Simulation summary

Task: estimate the r2SCAN result for Ca2Ag3ZnAl4 (space group P-4m2).
Answer: formation enthalpy -0.25 eV atom⁻¹

Q: What does r²SCAN+U give for weberite-type Na2NiInF7 (space group Pnma)?
A: The formation enthalpy is -2.78 eV atom⁻¹.

Q: What does r²SCAN+rVV10 give for Tl4MgCl6 (space group R-3c)?
A: The formation enthalpy is -1.49 eV atom⁻¹.

Q: What does r2SCAN give for RhBiSb (space group P21/c)?
A: The formation enthalpy is -0.37 eV atom⁻¹.

Q: What does r²SCAN+rVV10 give for CsTiSbO4 (space group P21/m)?
A: The formation enthalpy is -2.37 eV atom⁻¹.

Task: estimate the r2SCAN result for Hf6CoGe2 (space group P-62m).
Answer: formation enthalpy -0.52 eV atom⁻¹

Task: estimate the r2SCAN result for VNi6Ir (space group Amm2).
Answer: formation enthalpy -0.13 eV atom⁻¹

Q: What does r2SCAN give for Sc2Ru5ZnB2 (space group P4/mbm)?
A: The formation enthalpy is -0.50 eV atom⁻¹.

Task: estimate the r²SCAN+rVV10 result for K2HgSnSe4 (space group I-42m).
Answer: formation enthalpy -0.88 eV atom⁻¹

Q: What does r2SCAN give for BaZn2F6 (space group P-31m)?
A: The formation enthalpy is -3.12 eV atom⁻¹.

Task: estimate the r²SCAN+rVV10 result for Tl4Sn5Sb8Se24 (space group C2/m).
Answer: formation enthalpy -0.38 eV atom⁻¹

Q: What does r2SCAN give for SrRh2Ga2 (space group I4/mmm)?
A: The formation enthalpy is -0.76 eV atom⁻¹.

Q: What does r2SCAN give for Ca2Rh2Ge (space group Fdd2)?
A: The formation enthalpy is -0.69 eV atom⁻¹.

Q: What does r2SCAN give for CsN3S2O4 (space group P21/c)?
A: The formation enthalpy is -0.77 eV atom⁻¹.

Task: estimate the r²SCAN+rVV10 result for La4BiAs2Te (space group P2/m).
Answer: formation enthalpy -1.74 eV atom⁻¹

Task: estimate the r2SCAN result for Mg6FeGa2 (space group P-62m).
Answer: formation enthalpy 0.00 eV atom⁻¹